a-InGaZnO₄, O atom (bonded to 1 In, 1 Ga and 2 Zn; 2.97 Å from the defect) at an O vacancy holding one H (charge +1; as H on metal; the missing O was bonded to 1 Ga and 2 Zn; nearest metals Ga at 1.7 Å, Zn at 2.2 Å, Zn at 2.3 Å, Ga at 3.2 Å and Ga at 3.4 Å)
functional: r2SCAN
remark: not checked against measurements; a learned potential made the glass; without the cell's charged background, about 0.2 eV higher per unit of positive charge; with the core hole its sign may differ
O 1s XPS binding energy shift (initial-state approximation) referenced to the mean of all O sites in the defect-free film: 0.05 eV
initial-state contribution to the O 1s binding energy shift, referenced to the same atom with no defect present: 0.05 eV